ordered Ba0.5Ca0.5F2 (R-3m); revPBE; theoretical minimum vertical band gap 6.645 eV
(100)-oriented Bi2O2Se surface (I4/mmm), 5.8 Å thin film; DFT (PBEsol); surface energy γ 0.85 J m-2